Simulation summary

WS2, S recoil, 2H, 3-fold W-coordinated PKA, 150 atoms, T = 0 K, r2SCAN+rVV10 lattice constants, PKA direction [0.7 0.3 -1 0.48] at 31° to a bond, impact parameter 0.8 Å on the S atom 4.4 Å ahead, one run, E_PKA = 56.3 eV by r2SCAN (remark: not checked against measurements) -> total formation energy of the relaxed residual defects 6.50 eV